DFT results

melt-quenched amorphous InGaZnO₄ (quench rate 3 K/ps), O atom (bonded to 2 In, 1 Ga and 1 Zn; to 2 In and 1 Ga without the defect; 2.10 Å from the defect) at an O vacancy holding two H (charge 0; as two H on metals; the missing O was bonded to 2 In and 1 Zn; nearest metals In at 2.0 Å, In at 2.1 Å, Zn at 2.2 Å, Ga at 2.9 Å and Zn at 3.3 Å) | LAK on r²SCAN geometries (remark: such values missed their lab check; a learned potential made the glass) | ¹⁷O QCC (C_Q) 1.86 MHz
SiHN(C(CH3)(NCH3))(CH3) adsorbed on Ru/Si-terminated CsCl-type RuSi(110) | optB88-vdW//rev-vdW-DF2 (remark: the same calculation in rev-vdW-DF2 missed its lab check) | E_form using CH₄, NH₃, SiH₄ and H₂ gases as references 2.28 eV
tetragonal (P42/nmc) ZrO2 with Nd on 12.5% of the cation sites and compensating vacancies on 3.12% of the O sites, stress-free, one quasi-random Zr28Nd4O62 cell | r²SCAN+rVV10 (remark: not checked against measurements) | average high-frequency dielectric constant ε_∞ 5.00
interstitial O near the interface of amorphous HfO2 on amorphous InGaZn4O7, 1.2 Å into the amorphous HfO2 from interface 1, bonded to 2 O at charge +2, bonded to 2 Hf + 1 Zn at charge -2 | HSE (remark: one site in one model; shallow levels aren't counted; includes a wider rearrangement of the stack; the defect moves or rebonds away from this site; its depth differs with its charge) | preferred charge state for a Fermi level at the valence band top of amorphous InGaZn₄O₇ 2 e | most stable charge state when E_F lies at the CBM of a-InGaZn₄O₇ -2 e
gas-phase oxidative-addition pathway from Ni(CO)₃ + HI to NiHI(CO)₃ | ωB97X-D3(BJ) | first reactant's Hirshfeld charge on nickel -0.04 e | d(I–H) of the reacting bond in the second reactant 1.61 Å | Mayer bond order of the reacting I-H bond in the second reactant 0.99 | Hirshfeld charge at the I center of the second reactant -0.06 e
Al-substituted Ge (Fd-3m, dopant site fraction 3.12%, dopant density 1.4×10²¹ cm⁻³), periodic array of neutral dopants, at the undoped r2SCAN lattice, no spin-orbit coupling, conduction band edge taken at L | TASK on r²SCAN geometries (remark: the same calculation in HSE06 missed its lab check; the band edge that is followed isn't the host's outermost in this method) | calculated energy gap change of the dopant-free host with an equal number of holes in a homogeneous neutralizing background 0.017 eV
CoSi₂, (153) surface, fluorite structure, unreconstructed, terrace ending in a whole Si-Co-Si layer, vicinal to (111), lowest-energy edge termination in PBEsol at midway chemical potentials, whose least coordinated atom is Si with 5 neighbours, with 1 more Si atom per period than the crystal and its terraces would have | LDA on rescaled PBEsol geometries (remark: not checked against measurements) | E_surf (chemical potentials midway between the pure elements' limits) 2.17 J/m²
gaseous CHI2, name: diiodomethyl radical | ωB97X-D3(BJ) | charge on the C atom from Hirshfeld population analysis (HPA) -0.16 e | charge on the H atom from Hirshfeld population analysis (HPA) 0.06 e | Hirshfeld charge on each I atom 0.05 e | Hirshfeld spin density on C 0.66 | Hirshfeld spin density on H 0.04 | Hirshfeld ρ_s per I atom 0.15
Al(N(CH3)2)(Me-amd) adsorbed on Al/Ni-terminated NiAl(110), Me-amd: N,N'-dimethylacetamidinate | optB88-vdW//rev-vdW-DF2 (remark: the same calculation in rev-vdW-DF2 missed its lab check) | formation energy relative to Al(s), CH₄(g), NH₃(g) and H₂(g) 2.51 eV
O vacancy in the vicinity of the a-SiO₂/a-ZrO₂ interface, 1.2 Å into the amorphous ZrO2 from interface 1, total charge 0, reaction: the O vacancy + H2 → 2 H on its cations | HSE (remark: one path at one site in one model; the bonds that change differ from those named; the H2 is bound to the site; may include a change elsewhere in the stack; not checked against measurements) | energy of the reaction-path starting point relative to the neutral site and H₂ at infinite separation 0.45 eV | apparent reaction barrier measured from the isolated neutral site and gaseous H₂ 0.57 eV | energy of the final state with respect to the neutral site plus free H₂ -1.05 eV
amorphous SiO₂ with 4.1 OH groups/nm², Cl atom (in ClHf; bonded to Hf) of the adsorbed product of the step O-H* + (O)2HfCl2* → (O)3HfCl* + HCl (earlier: HfCl4 binds at O-H and loses Cl as HCl, then the grafted group loses Cl as HCl to another O-H), coverage 0.69 per nm² | r²SCAN+rVV10 (remark: one small patch, and a learned potential made the glass; the surface is metastable, as it has a lower form; the product may have lower forms) | internuclear distance of the chlorine-hafnium bond 2.33 Å | vertical position with respect to the top non-H surface atom prior to adsorption 2.6 Å
(0001) face of ruthenium with 25% of its hcp hollows filled by oxygen in a 2×2 superstructure, Si atom (in C3H7ClSi; bonded to C and Cl, and to O and Ru of the surface) of reacted Si(nPr)Cl3 (split into C3H7ClSi (on O and Ru) and 2 × Cl (on Ru)), coverage 0.99 per nm² | r²SCAN ΔSCF on r²SCAN+rVV10 geometries (remark: not checked against measurements; other products may be lower) | core-level Si 2p3/2 binding-energy shift (relative to Si bonded to C and 3 Cl in gaseous Si(nPr)Cl3, after adding the adsorbate-free surface's work function) -3.47 eV | initial-state part of the Si 2p3/2 shift (relative to Si bonded to C and 3 Cl in gaseous Si(nPr)Cl3, after adding the adsorbate-free surface's work function) -0.88 eV | final-state (screening) part of the Si 2p3/2 shift (relative to Si bonded to C and 3 Cl in gaseous Si(nPr)Cl3, after adding the adsorbate-free surface's work function) -2.59 eV
O at the Σ5 (310)[001] symmetric tilt grain boundary in bcc Mo, interstitial, 1.27 solute atoms per nm² | r²SCAN + Landauer transport (remark: this method missed its lab check on pure metals' clean boundaries; may not be converged) | additional specific resistance due to the solute 0.114 fΩ m² | specific resistance 0.780 fΩ m² | average probability of electron reflection 48.9 % | area-normalized Landauer conductance 0.6269 ×10¹⁵ S/m²
the reaction CH3C(CH2)CH2* → CH3C(CH)CH2* + H* on Al-terminated RuAl(100) | rev-vdW-DF2 | stretched C-H bond length in the TS geometry (bond breaking) 1.42 Å | absolute value of the transition-state imaginary frequency, frozen slab 1017 cm⁻¹ | q_Bader(ads) at the TS -1.38 e | E_ZPE(TS) − E_ZPE(IS) -0.19 eV
amorphous In-Ga-Zn-O (In:Ga:Zn = 4:2:3), O atom (bonded to 3 In and 1 Zn; to 2 In and 1 Zn without the defect; 3.58 Å from the defect) at an O vacancy (charge 0; the missing O was bonded to 3 In and 1 Zn; nearest metals Zn at 1.8 Å, In at 2.1 Å, In at 2.6 Å, In at 2.7 Å and Ga at 3.1 Å) | r²SCAN (remark: not checked against measurements; a learned potential made the glass; with the core hole its sign may differ) | O 1s BE shift (initial state only) vs. mean O BE of the defect-free film -0.14 eV | initial-state ΔBE(O 1s) vs. the same atom without the defect 0.10 eV
amorphous In-Ga-Zn-O (In:Ga:Zn = 3:2:1), In atom (neighbours O at 2.12, 2.12, 2.14, 2.14 and 2.16 Å; nearest metal Zn at 3.07 Å; 2.2 Å from the defect) at an O vacancy (charge +2; the missing O was bonded to 2 In and 1 Ga; nearest metals In at 2.2 Å, Ga at 2.3 Å, In at 2.6 Å, In at 3.0 Å and Ga at 3.4 Å) | r²SCAN (remark: such values missed their lab check, which had only other elements; a learned potential made the glass) | QCC C_Q for In-115 261 MHz | asymmetry parameter of the nuclear quadrupole interaction 0.56
the gas-phase ligand exchange Ni(CH2CHCH2)Cp + AlH3 → NiHCp + AlH2(CH2CHCH2) | r²SCAN-D4//ωB97X-D3(BJ) (remark: not checked against measurements; spin-contaminated) | enthalpy of the singlet transition state for step 1 of 2 relative to the separated reactants at 298 K -8.9 kJ/mol
In-Zn-O in the amorphous phase (In:Zn at. ratio 1:3), Zn atom (bonded to 4 O at 1.97 to 2.00 Å) (the higher in coupling of 2 such), defect-free, quenched sample 1 | LAK on r²SCAN geometries (remark: such values missed their lab check; a learned potential made the glass) | ⁶⁷Zn NQCC (C_Q) 13.4 MHz
the aqueous conversion of [WO2(C2H4NO2)(OH)(H2O)] (distorted octahedral, singlet, ligand bound by 1 amine N and 1 carboxyl O) to [WO2(C2H5NO2)(OH)2(H2O)] (octahedral, singlet, ligand bound by 1 carboxyl O, protonated at amine N), balanced by liquid water; ligand, in any protonation state: glycinate | LC-ωPBE-D3(BJ)/SMD//B3LYP-D4 with no outer waters (remark: not checked against measurements) | standard Gibbs free energy change at 25 °C 6.2 kJ/mol
the Ru vacancy on Al/Ru-terminated Os2Al3-type Ru2Al3(110), ideal cut | RPBE + transition-state theory with r²SCAN vibrations (remark: the same calculation in r2SCAN missed its lab check on pure metals' adatoms; a lower path may exist; this ideal face wouldn't be stable in equilibrium; uses lower magnetic states in which it wasn't relaxed) | log10 D_defect (cm²/s) at 300 °C, ⊥ [1̄10] -22.5 | base-10 logarithm of the surface mass-transport coefficient δD in cm³ s⁻¹ across [1̄10] at 100 °C, stoichiometric material -49.3 | base-10 logarithm of the surface mass-transport coefficient δD in cm³ s⁻¹ across [1̄10] at 300 °C, stoichiometric material -35.1 | base-10 logarithm of the surface mass-transport coefficient δD in cm³ s⁻¹ across [1̄10] at 400 °C, stoichiometric material -31.1
the reaction RhCl(CO)* → RhCl* + CO* on Rh(111) | harmonic transition-state theory on rev-vdW-DF2 (remark: this method missed its lab check on barriers; an earlier saddle may be higher) | log10 k_f(200 °C) in s⁻¹ 7.5 | log10 k_f(300 °C) in s⁻¹ 8.4 | log10 k_f(400 °C) in s⁻¹ 9.0 | log10 k_b (s⁻¹ per site, unit coverages) at 300 °C 12.2
free-standing (001) slab of tetragonal (P42/nmc) HfO₂ with 2 cation layers, indexed on a 3.6 × 3.6 × 5.2 Å cell, bare, held to its symmetry | PBEsol on r²SCAN+rVV10 geometries (remark: not checked against measurements; keeps its phase only while its symmetry is held) | E_surf (mean of both faces) 1.33 J/m² | energy with respect to the bulk monoclinic (P21/c) phase 1187.9 meV per cation | abs. face-to-face vacuum-level offset 0.00 eV
cubic CeO₂, molybdenum in an interstitial position | r²SCAN with HSE06 band edges (remark: a lower state may be missing; an unsure finite-size correction) | ZPL (e⁻ capture at q = +4) 1.90 eV | relaxation energy E_rel (electron capture, initial charge +4) 0.29 eV | average phonon energy ⟨ħω⟩ for electron trapping at a defect of charge +4 47 meV | S (Huang–Rhys, lower bound) for e⁻ capture at q = +4 6.2 | classical barrier for nonradiative electron capture in the +4 charge state 2.20 eV | free-to-bound emission linewidth at room temperature (electron capture in charge state +4) 0.33 eV
cleavage of the Ge-H bond in Ge(OH)₃-H by aqueous F⁻, 3 further explicit waters, etchant at 1 mol/L, associative path | LC-ωPBE-D3(BJ)/SMD//B3LYP-D4 (remark: this method missed its lab check; ωB97M-V's barriers for Ge and SiGe are far above those from measured etch rates) | ΔG‡ at 25 °C (maximum rise in G from the reactants or any prior minimum) 156.6 kJ/mol | log10 k (Eyring, per bond, k in s⁻¹, 25 °C, 1 M etchant) -14.6